Simulation summary

Compound, Space group, System, Functional, Remark, Surface energy per unit area [J/m^2], experiment
(1 1 0)-oriented copper surface, -, 5.1 Å film, EAM (force field), -, 1.47, Cu (Fm-3m): mean surface energy = 1.72 J/m² (solid at melting point)
hexagonal barium silver arsenide (BaAgAs), "P63/mmc, hexagonal", "(11-20) surface plane, 9.0 Å film", DFT (PBE), doubtful: it includes the strain energy of another functional's geometry, 0.67, -
(1 1 0)-oriented L10 NiFe surface, "P4/mmm, tetragonal", 3.5 Å film, WC, doubtful: it includes the strain energy of another functional's geometry, 2.68, -
(1 0 0)-oriented alpha-cristobalite silica surface, -, 5.0 Å film, MACE-MPA-0 (machine-learned potential), -, 0.66, "SiO2 (phase not stated): mean surface energy = 0.2577 J/m² (powder, filler surface in air, sum of dispersion and polar components, gravimetric wetting measurement)"
(0 1 0)-oriented orthorhombic V-Pt-Ni compound VPtNi surface, "Imm2, orthorhombic", 9.1 Å film, DFT (PBE), -, 2.75, -
(1 1 0)-oriented aluminum arsenide surface, -, 6.1 Å film, BLYP, doubtful: it includes the strain energy of another functional's geometry, 0.63, -
niccolite (nickel arsenide), -, "(11-20) surface plane, 5.4 Å film", DFT-LDA, doubtful: it includes the strain energy of another functional's geometry, 1.50, -
(0 0 1)-oriented tetragonal Ti-Pt compound TiPt8 surface, "I4/mmm, tetragonal", 7.9 Å film, CHGNet 0.3.0 (machine-learned potential), -, 1.27, -